Computed values

SrY2Ga2O7 (I4/mmm) by HSE06 -> calculated electronic band gap 3.20 eV
As2Te2S (R-3m) by rev-vdW-DF2 -> calculated electronic band gap 0.50 eV
GdBi17Sb6Se36 (Pm) by HSE06 -> calculated electronic band gap 1.16 eV
KY3H4F6 (Fm-3m) by HSE06 -> calculated electronic band gap 4.40 eV
Li24Zr15N28 (P3) by r2SCANh -> calculated electronic band gap 2.18 eV
FeGe16Si6O44(PO4) (P1) by HSE06 -> calculated electronic band gap 4.90 eV
KMg3SbTe2 (P63/mmc) by HSE06 -> calculated electronic band gap 1.88 eV
KLiCuPO4 (P32) by HSE06 -> calculated electronic band gap 4.47 eV
LiVO2(OH)2 (C2) by HSE06 -> calculated electronic band gap 5.28 eV
Na3Ba2Th3F18 (Im-3m) by DD-r2SCANH with spin-orbit coupling -> calculated electronic band gap 3.77 eV
LuOF (R-3m) by HSE06 -> calculated electronic band gap 6.88 eV
Li2MgZrO4 (I-4m2) by HSE06 -> calculated electronic band gap 4.71 eV